{"compound": "B2 CuTi", "space_group": "Pm3̄m, no. 221", "method": "MACE-MPA-0 (machine-learned potential)", "ΔE relative to P6̄m2 [meV atom⁻¹]": -155.7}